At the HSE06 hybrid DFT level, migration of the In interstitial in cubic yttria (path: the lowest for long-range travel, charge +1) (remark: not checked against measurements) shows a migration barrier of 1.02 eV, a migration volume (positive if pressure raises the barrier) of 4.7 Å³, a slope of the migration barrier with tensile biaxial strain in the (001) plane (minimum over orientations) of -111 meV/%, a slope of the migration barrier with tensile biaxial strain in the (001) plane (maximum over orientations) of 27 meV/%, a slope of the migration barrier with tensile strain under uniaxial stress along [110] (minimum over orientations) of -44 meV/% and a slope of the migration barrier with tensile strain under uniaxial stress along [110] (maximum over orientations) of 32 meV/%.
According to GGA-PBEsol, diffusion of the pair of substitutional Ta and a vacancy on Si sites along the (112)[1-10] symmetric tilt grain boundary in C11b MoSi2 (remark: not checked against measurements) has a migration barrier (along [1-10]) of 3.72 eV, a migration barrier (along [11-1]) of 4.91 eV, a migration barrier in the easiest direction minus the bulk's of 2.48 eV and a migration barrier in the easiest direction minus the bulk's, plus the segregation energy of -0.35 eV.